monoclinic Ga2Si2O7 [No. 12]; DFT (r2SCAN); volume per atom 10.4 Å3/atom
monoclinic Al2ZnAu2Sr [No. 12]; DFT (PBEsol); volume per atom 20.4 Å3/atom